Simulation summary

* H-decorated P_C near the interface of SiO2 on 4H-SiC(11-20), Δz = 2.1 Å into 4H-SiC from interface 1: HSE06 (remark: one site in one model; its depth differs with its charge; this method missed its lab check) isotropic C-13 hyperfine coupling of the atom with the most spin (charge state +1) 62.8 MHz
* C on Ga's site with added H near the interface of Al2O3 on GaN(0001), 3.3 Å from the Al2O3/Ga-face GaN(0001) interface (interface 1), on the GaN side: HSE06 (remark: one site in one model; the passivant doesn't stay bonded at the defect; this method missed its lab check) isotropic C-13 hyperfine coupling of the atom with the most spin (charge state +1) 203.7 MHz